Calculated properties

Ag4HgGe2S7 [Cc]
functional: r²SCANh
static dielectric constant: 12.2

Gd3AlO6 [Cmc21]
functional: r²SCAN, with HSE06's ε∞
static dielectric constant: 14.3

gamma-magnesium orthogermanate
functional: r²SCAN
static dielectric constant: 8.0

Sr2ScGaO5 [Ima2]
functional: r²SCAN
static dielectric constant: 15.7

CsSbS2 [P21/c]
functional: r²SCAN
static dielectric constant: 15.2

Ca<sub>2</sub>Pd<sub>3</sub>O<sub>8</sub> [C2/m, No. 12]
functional: r²SCAN
static dielectric constant: 10.6

Y3AlO6 [Cmc21]
functional: r²SCAN
static dielectric constant: 13.3

BaNb2O6 [Pbam]
functional: r²SCANh
static dielectric constant: 97.0
measured: BaNb2O6 (hexagonal): static permittivity 42 (ceramic, at microwave frequency)

MgBeSi<sub>2</sub>As<sub>4</sub> [I-4, No. 82]
functional: r²SCANh
static dielectric constant: 10.5

NaSbTe<sub>2</sub> [R-3m, No. 166]
functional: HSE06+D3
static dielectric constant: 64.1

BaW2O6 [C2/m]
functional: r²SCANh
static dielectric constant: 13.2

Na<sub>2</sub>HgI<sub>4</sub> [I-42m, No. 121]
functional: r²SCAN+rVV10
static dielectric constant: 7.4

zircon-type ZrSiO<sub>4</sub>
functional: r²SCANh
static dielectric constant: 12.0
measured: static permittivity 12 (zircon, ceramic, approximate value)

Ca<sub>2</sub>BiScO<sub>6</sub> [P2<sub>1</sub>/c, No. 14]
functional: r²SCAN
static dielectric constant: 22.0

Rb<sub>2</sub>VO<sub>3</sub> [Cmcm, No. 63]
functional: r²SCAN+U, with HSE06's ε∞
static dielectric constant: 8.6

β-K2SO4-type barium orthosilicate
functional: r²SCANh
static dielectric constant: 15.6